Simulation summary

According to PET-MAD-S 1.6 (machine-learned potential), Al₂Tl₂P₂SbAs (Pm, No. 6) has an excess enthalpy over a mechanical mixture of P3m1 TlAlPAs and P3m1 TlAlPSb of 7.554 meV/atom.